{"formula": "Cs2KInCl4", "sg": "P2/m", "xc": "DFT (PBEsol)", "elastic-constant Debye temperature T_D [K]": 150.3}
{"formula": "MgCdZn2S4", "sg": "P-42m", "xc": "DFT (PBEsol)", "elastic-constant Debye temperature T_D [K]": 302.2}